Simulation summary

compound; symmetry; system; functional; third-order anharmonic force in classically sampled thermal configurations as a percent of the harmonic force; 4ph percentage of the scattering rate of heat-carrying modes; tunnelling contribution as a percentage of thermal conductivity
Ho2O2(SO4); C2/c; at 300 K; DFT (r2SCAN); 13; 9; 8
N2 Ni1 Sr2; I4/mmm, no. 139; at 300 K; DFT (r2SCAN); 19; 9; 2
Ga1 Ni2 Sb1 Ti2; I-42d, no. 122; at 300 K; DFT (r2SCAN); 14; 2; 2
Er2 O4 Se1 Si1; Pbcm, no. 57; at 300 K; DFT (r2SCAN); 14; 5; 10